Calculated properties

According to HSE06 hybrid DFT, Li at an interstitial site in monoclinic HfO$_{2}$ (charge 0, spin 1/2, about C1 symmetry, nucleus: Li with 5 O at 1.82 to 2.11 Å and 2 Hf at 2.43 to 2.60 Å, part of the defect, 2.43 Å from the atom with the most spin) (remark: this charge is never the stable one) has an A(⁷Li) principal value (smallest in magnitude) of -0.12 MHz, an intermediate-magnitude principal value of the ⁷Li hyperfine tensor of -0.36 MHz and a largest-magnitude principal value of the ⁷Li hyperfine tensor of 2.16 MHz.

According to HSE06 hybrid DFT, the Si-Li pair (Si$_{Ga}$–Li$_{Zn}$) in InGaZnO$_{4}$ (P2/m) (Ga and Zn ordered in rows, charge +1, spin 1/2, about C1 symmetry, nucleus: Li with 4 O at 1.92 to 2.11 Å, part of the defect, 2.02 Å from the atom with the most spin) has an A(⁷Li) principal value (smallest in magnitude) of 2.11 MHz, an intermediate-magnitude principal value of the ⁷Li hyperfine tensor of -5.09 MHz and a largest-magnitude principal value of the ⁷Li hyperfine tensor of -6.06 MHz.